Calculations on SrBiI [P4/nmm] with PBE yield a magnetic moment of 0.0 μB/atom.